optB86b-vdW run on β-FeB finished: elastic modulus C33 = 521 GPa, elastic modulus C44 = 205 GPa, elastic modulus C66 = 198 GPa